| compound | space group | system | functional | remark | result |
|---|---|---|---|---|---|
| GaCl₃ | P2₁/c | P = 8 GPa | TM | - | hole mass (harmonic mean over directions) 1.325 m_e |
| BeMg₃S₂Se₂ | R3m | - | HLE16 | - | hole mass (harmonic mean over directions) 0.882 m_e |
| LiTaO₃ | Cmmm | - | PBEsol | - | hole mass (harmonic mean over directions) 2.059 m_e |
| RbGaTe₂ | Ama2 | - | TASK | - | hole mass (harmonic mean over directions) 0.938 m_e |
| α-Mg₂C₃ | - | P = 3 GPa | mTASK | doubtful | hole mass (harmonic mean over directions) 1.238 m_e |
| Ca2ScAgS4 | P2/m | - | r²SCAN | - | hole mass (harmonic mean over directions) 0.567 m_e |
| CSe₂ | Pbcn | P = 6 GPa | r²SCAN+rVV10 | doubtful | hole mass (harmonic mean over directions) 0.374 m_e |
| AuCN | P6mm | - | MGGAC | - | hole mass (harmonic mean over directions) 1.584 m_e; median energy of the optical transitions 5.535 eV |
| LaY₃Ge₂Mo₂O₁₆ | C2 | -1.5% equibiaxial strain in (010) | r²SCAN | doubtful | hole mass (harmonic mean over directions) 4.260 m_e |
| wurtzite-stannite Cu₂CdGeS₄ | - | - | r²SCAN | - | hole mass (harmonic mean over directions) 0.480 m_e |
| Pb₂AlNbO₆ | Fm-3m | under uniaxial strain of +2.4% in the [110] direction | PBEsol | - | hole mass (harmonic mean over directions) 0.401 m_e; energy relative to the unstrained cell 4.980 meV/atom; uniaxial stress, positive in tension 5.743 GPa |
| Ga₃AlN₃P | R3m | - | r²SCAN | - | hole mass (harmonic mean over directions) 0.379 m_e |